Simulation summary

intermetallic Co₅Pd₃ in R3m | PBEsol+DMFT | highest long-lived on-site d-electron moment in the paramagnetic (PM) phase: 1.815 Bohr magnetons | maximum equal-time d-shell moment: 1.964 Bohr magnetons
intermetallic AuZn₅ in P2₁/m | PET-OMat-S (machine-learned potential) | bulk modulus B: 66 GPa
HfVAg in P4/nmm | PBEsol | DOS within ~0.2 eV of EF: 0.980 states/eV per atom | Voigt–Reuss–Hill shear modulus: 36.03 GPa | Young's modulus (Voigt–Reuss–Hill average): 99.82 GPa | elastic constant C11: 200.5 GPa | elastic constant C12: 106.1 GPa | elastic constant C13: 130.9 GPa
F₆GeK₂Mn in R3̄, +2% biaxial strain in the (0001) plane | DD-RSH-CAM | magnetic moment: 0.5 Bohr magnetons per atom